Calculated properties

BiSe2 in C2/m | r2SCAN+D4 | B0 29 GPa
La₂Al₇ in C2/m | r2SCAN | B0 71 GPa
Rb2ZrSi3O9 in P63/m | r2SCAN | B0 69 GPa
Nb₂SbS₁₀ in P2₁2₁2 | r2SCAN+D4 | B0 12 GPa
YMgAl in P6̄2m | r2SCAN | B0 60 GPa
Ni₃Be₂Si in P3̄m1 | r2SCAN+rVV10 | B0 212 GPa
VCo in Pm-3m | r2SCAN | B0 211 GPa
CrGeO₄ in I4₁md | r2SCAN+U | B0 255 GPa
Sr₂GeN₂ in Cmce | r2SCAN+rVV10 | B0 70 GPa
ScMo₂O₆ in P2₁ | r2SCAN+U | B0 215 GPa
Hf₃MoZn₂ in P3̄m1 | r2SCAN | B0 136 GPa
Ra₂CrNbO₆ in P6₃/mmc | r2SCAN+U | B0 140 GPa
Mg₂Ag₆In in P4₂/mnm | r2SCAN | B0 85 GPa
Zn2GeSe4 in I-4 | r2SCAN | B0 45 GPa
NbV₃O₈ in Amm2 | r2SCAN+U | B0 201 GPa
AgBi₂Se₃Cl in C2/m | r2SCAN+rVV10 | B0 37 GPa